Calculated properties

Formula & Symmetry & Case & Method & Remark & Result \\
\hline
alpha-quartz SiO$_2$ & - & fluorine interstitial defect adjacent to aluminum at the silicon position, charge -1, spin 1/2, about C1 symmetry, nucleus: Si with 4 O at 1.59 to 1.62 Å, 3.14 Å from the atom with the most spin & PBEsol on HSE06 geometries & - & ∫(ρ↑ − ρ↓) dV over the atom's Voronoi cell 0.000 electrons \\
a-InGaZnO$_4$ cooled at a rate of 270 × 10¹² K/s & - & O atom (neighbours Ga at 1.78 Å (which has 4 O), Zn at 1.91 Å (4 O), Zn at 2.03 Å (3 O); 2.67 Å from the defect) at an O vacancy holding one H (charge -1; as H on metal; the missing O was bonded to 1 In, 1 Ga and 2 Zn; nearest metals Zn at 1.8 Å, In at 2.0 Å, Ga at 2.2 Å, Zn at 2.3 Å and In at 3.4 Å) & r2SCAN & not checked against measurements; a learned potential made the glass; it may ionize in a larger cell; metals trap two of the electrons, and in HSE06 such forms are almost never as stable as charge +1; includes a lasting rearrangement of the glass; without the cell's charged background, about 0.2 eV higher per unit of positive charge; with the core hole its sign may differ & initial-state O 1s binding energy relative to the average for oxygen in the defect-free film -0.42 eV; initial-state contribution to the O 1s binding energy shift, referenced to the same atom with no defect present -0.89 eV \\
carbon–fluorine neutral-atom pair in isolation & - & putative electronic ground state & scalar-relativistic r²SCAN & - & energy of the next electron configuration found above the lowest at 0.7 Å separation 0.08 eV \\
CH$_3$CH$_2$CH$_2$(ads) on Rh(211) & - & - & optB88-vdW//rev-vdW-DF2 & the same calculation in rev-vdW-DF2 missed its lab check & formation energy relative to CH$_4$(g) and H$_2$(g) 1.11 eV \\
dissociation of adsorbed CH$_3$Cl into CH$_3$* and Cl* on Si-terminated NbSi$_2$(10$\bar{1}$2) & - & - & harmonic transition-state theory on RPBE//rev-vdW-DF2 & - & log10 of the backward rate constant in site⁻¹ s⁻¹ at 300 °C and unit coverages -6.8; base-10 logarithm of the reactive sticking coefficient at 300 °C -9.1 \\
unimolecular gas-phase decomposition of RhCl2(OH) to RhCl2 + OH & - & - & PBE0-D3(BJ)//ωB97X-D3(BJ) & not checked against measurements; a ground state's spin is unsure & BDE at 0 K 2.10 eV \\
Ir_2 adsorbed on Si(100)-(2×1) with every dimer terminated as NH$_2$–Si–Si–H and all NH$_2$ ends on the same side of the row & - & most stable structure found, including reactions with the surface & PBEsol & the same calculation in r2SCAN+rVV10 missed its lab check; an atom lies within the surface; it reacts with the surface, and a lower structure may well be missing & per-atom dissociation energy of the supported cluster into isolated adatoms 0.20 eV; E$_{form}$ per atom (vs. bulk metal) 1.07 eV; per-atom atomization energy of the supported cluster, to free atoms and the bare surface 7.31 eV \\
reaction Mo((CH3)3CN)(N(CH3)2)* → Mo((CH3)3CN)* + N(CH3)2* on Mo/N-terminated β-Mo2N(001) & - & - & optB88-vdW//rev-vdW-DF2 & this method puts whole depositions too far uphill; the program warned about an electronic state & reaction energy at infinite separation of the adsorbed species 1.15 eV \\
CuAu-ordered Ga$_{0.5}$Al$_{0.5}$As & P$\bar{4}$m2 & gold at the aluminum position, ordered alloy, elemental reference states for all atomic chemical potentials & HSE06 & not checked against measurements & formation energy ΔE$_f$ with the Fermi level at the center of the bandgap 2.68 eV; most stable charge state with the Fermi level at midgap -1 e; defect formation energy ΔH$_D$,q (q = +1, E$_F$ = E$_V$) 2.90 eV; defect formation energy ΔH$_D$,q (q = 0, E$_F$ = E$_V$) 3.05 eV; defect formation energy ΔH$_D$,q (q = -1, E$_F$ = E$_V$) 3.60 eV; defect formation energy ΔH$_D$,q (q = -2, E$_F$ = E$_V$) 4.58 eV \\
pristine W(110) & - & reaction IiPr → C9H15N2* + H* (by C-H scission; IiPr = 1,3-diisopropylimidazol-2-ylidene), 1.13 nm² surface unit cell, gas-phase pressure of 10 Pa & transition-state theory on r²SCAN+rVV10 & this method missed its lab check on sticking probabilities; assumes that the H is carried off & lg(r$_{net}$ / s⁻¹) per site, competing pathways excluded, T = 150 °C 4.3; lg(r$_{net}$ / s⁻¹) per site, competing pathways excluded, T = 250 °C 4.3; lg(r$_{net}$ / s⁻¹) per site, competing pathways excluded, T = 350 °C 4.2; lg(r$_{net}$ / s⁻¹) per site, competing pathways excluded, T = 450 °C 4.2 \\
reaction AlH(N(CH3)3)* → AlH* + N(CH3)3* on Al-terminated θ-CuAl2(001) & - & - & RPBE//rev-vdW-DF2 & this method puts whole depositions too far uphill & reaction energy at infinite separation of the adsorbed species 0.17 eV \\
amorphous Al$_2$O$_3$ with 7.2 OH per 100 Å² of surface & - & reaction O-H* + SiMe2(tBu)(NMe2) → O-SiMe2(tBu)* + HNMe2 (SiMe2(tBu)(NMe2) = (tert-butyl)(dimethylamino)dimethylsilane), surface cell area 1.11 nm² & r²SCAN+rVV10 & this method missed its lab check on barriers; one patch of a glass that a learned potential made; the saddle may be that of another motion; the slab has a lower form & ΔE‡ (from the adsorbed state) 1.21 eV; apparent barrier (transition state vs. separated reactants) 0.13 eV \\
SiF3CH3 adsorbed on Si-terminated TaSi2(10-12) & - & - & rev-vdW-DF2 & - & ΔE$_{ZPE}$ upon adsorption 0.01 eV; net QTAIM charge on the adsorbate -0.06 e; work function change upon adsorption at one adsorbate per 1.53 nm² -0.03 eV; harmonic ν$_{max}$ of the adsorbate 3038 1/cm \\
the gas-phase dissociative electron attachment e⁻ + Ru(C6H6)2 → Ru(C6H6)⁻ + C6H6 & - & - & PBE0-D3(BJ)//ωB97X-D3(BJ) & not checked against measurements & 0 K thermochemical threshold energy 1.45 eV \\
elementary step CHCHC* + * → CCHC* + H* on Ir(211) & - & - & optB88-vdW//rev-vdW-DF2 & not checked against measurements & reaction energy at infinite separation of the adsorbed species 0.40 eV \\
gaseous RhCp(OH2) & - & name: aqua(cyclopentadienyl)rhodium & r²SCAN-D4//ωB97X-D3(BJ) & the singlet is spin-contaminated, so the true gap is probably about twice this & electronic energy of the singlet state with respect to the triplet state 0.26 eV \\
amorphous In-Ga-Zn oxide (In:Ga:Zn = 4:2:3) & - & O atom (neighbours In at 2.16 Å (which has 5 O), In at 2.27 Å (5 O), In at 2.29 Å (6 O), In at 2.38 Å (6 O); 2.02 Å from the defect) at an O vacancy (charge +2; the missing O was bonded to 3 In and 1 Ga; nearest metals In at 2.0 Å, In at 2.4 Å, In at 2.7 Å, Ga at 2.9 Å and In at 3.2 Å), 1 eV broadening, energy scale calibrated to ZnO's measured peak & r²SCAN with half a core hole & such values missed their lab check; a learned potential made the glass & O K-edge onset energy (σ = 0.25 Mb) 530.96 eV; O K-edge XAS centroid (528–548 eV) 537.87 eV; oxygen K-edge absorption peak energy (1st of 2 peaks) 533.2 eV; E$_{peak}$ (O K-edge XAS, 2nd of 2 peaks) 538.1 eV \\
L12 Al$_3$Sc & - & aluminum vacancy & PBEsol & not checked against measurements & lowest eigenvalue of the elastic dipole tensor (positive for lattice expansion) -1.2 eV; intermediate eigenvalue of the elastic dipole tensor (positive for lattice expansion) -1.2 eV; highest principal component of the elastic dipole tensor, P$_{max}$ (positive for expansion of the host) -0.1 eV \\
gaseous HfBr3 & - & 10 Pa in 100 Pa of N2 & unimolecular rate theory on ωB97M(2)//PBE0-D3(BJ) & the same calculation in ωB97M-V missed its lab check on main-group rates & decadic logarithm of the maximum total rate coefficient for single-step unimolecular decomposition in s⁻¹ at 100 °C -45.7; decadic logarithm of the maximum total rate coefficient for single-step unimolecular decomposition in s⁻¹ at 200 °C -33.3; decadic logarithm of the maximum total rate coefficient for single-step unimolecular decomposition in s⁻¹ at 300 °C -25.3; decadic logarithm of the maximum total rate coefficient for single-step unimolecular decomposition in s⁻¹ at 400 °C -19.7 \\
gas-phase dissociative ionization e⁻ + HiPr-amd → CH3CHNC(CH3)NHCH(CH3)2⁺ + CH3 + 2 e⁻ & - & parent molecule: N,N'-diisopropylacetamidine & PBE0-D3(BJ)//ωB97X-D3(BJ) & - & 0 K thermochemical threshold energy 8.27 eV \\
La-doped wurtzite AlN with La on 25% of cation sites, confined to alternate (0001) planes & - & no external stress, supercell composition Al$_{36}$La$_{12}$N$_{48}$ & LDA & not checked against measurements & a-axis length 3.282 Å; unit-cell parameter c 5.332 Å \\
the gas-phase reaction cyclo[CH2CH2CH2CHCH] → cyclo[CH2CHCH2CHCH] + H & - & - & optB88-vdW//PBE0-D3(BJ) & not checked against measurements & Δ$_r$H(298 K) 392.6 kJ/mol \\
pristine Mo(110) & - & reaction Mo(CO)6 → Mo(CO)6* (between the inhibitors) at a full inhibitor layer of trimethylamine (bound by NMe3 → C3H8N* + ½ H2; 3.3 per nm²), surface cell area 1.54 nm² & optB88-vdW//r²SCAN+rVV10 & not checked against measurements; the top may be a constrained point on the way into the layer & apparent barrier (transition state vs. separated reactants) -0.15 eV \\
gas-phase reaction Si(CH3)3(OC(CF3)(CHC(CF3)(O))) → Si(CH3)(OC(CF3)(CHC(CF3)(O))) + C2H6 & - & - & PBE0-D3(BJ) & not checked against measurements; a ground state's spin is unsure & Δ$_r$H(298 K) 179.0 kJ/mol; reaction entropy at 298 K and 1 bar 139 J/(mol K) \\
the aqueous cleavage of the Si-H bond of Si(OH)3-H by HF & - & 3 further explicit waters, etchant at 1 mol/L, an alternative to the lowest path found, associative path & PBE0-D3(BJ)/SMD//B3LYP-D4 & this method missed its lab check & overall free-energy barrier ΔG‡ (25 °C, largest climb from the reactants or any earlier minimum) 71.3 kJ/mol \\
SiO2 on Si0.75Ge0.25(001) strained to Si & - & Si dangling bond (backed by two Si and one Ge, a centre of the Pb family) near the interface, 0.9 Å into the Si0.75Ge0.25 from interface 1, total charge 0, reaction: Si-H + H′2 → Si-H′ + HH′ & HSE06 & one path at one site in one model; this method missed its lab check & relative energy of the initial configuration (zero: neutral passivated defect alone + gaseous H$_2$) 0.14 eV; transition-state energy E$_{TS}$ referenced to the isolated neutral passivated dangling bond and H$_2$(g) 2.67 eV; final-state energy E$_{FS}$ measured from the neutral passivated site and gas-phase H$_2$ at infinite separation 0.25 eV \\
the gas-phase reaction WMe6 + NH3 → WMe5(NH2) + CH4 & - & - & CCSD(T)//PBE0-D3(BJ) & not checked against measurements & ΔH$_{rxn}$ at 298 K -92.6 kJ/mol \\
W$_2$C & P$\bar{3}$1m & nickel diffusion via vacancies, substitutional on the W site, paired with V_W & r2SCAN & this method missed its lab check & extrinsic diffusion activation energy (fixed vacancy concentration) 2.53 eV \\
gas-phase reaction Zr(NMe2)3(NEt2) → Zr(NMe2)3 + NEt2 & - & - & a collision-limit estimate on ωB97M(2)//PBE0-D3(BJ) & not checked against measurements & upper-bound log10 k(p→∞) at 200 °C, with k in s⁻¹ -21.3; upper-bound log10 k(p→∞) at 300 °C, with k in s⁻¹ -14.2; upper-bound log10 k(p→∞) at 400 °C, with k in s⁻¹ -9.1 \\
Aurivillius-phase SrBi2Ta2O9 & Cmc21 & Sn on Bi's site & HSE06 & not checked against measurements & max. stable charge state q 1 e; minimum stable charge state -1 e \\
aqueous equilibrium [Fe(CN)4(H2O)2]⁻ + CN⁻ ⇌ [Fe(CN)5(H2O)]²⁻ + H2O & - & ligand, in any protonation state: cyanide & ωB97M-V/C-PCM//B3LYP-D4 with no outer waters & the same calculation in ωB97M-V/SMD missed its lab check & log10 of the complex formation constant at 25 °C 12.9 \\
hydroxyl-covered monoclinic HfO$_2$($\bar{1}$11) with OH densities of 2.3 nm⁻² (terminal) and 2.3 nm⁻² (bridging) & - & C atom (bonded to H and 2 C; one of 5 alike) of intact adsorbed PhSH, at a coverage of 0.76/nm² & PBEsol ΔSCF on r²SCAN+rVV10 geometries & its lab check passed, but had no case like this & binding energy E$_b$ of the carbon 1s level with respect to the vacuum level of the surface without adsorbates (calibrated to one measured line) 289.75 eV \\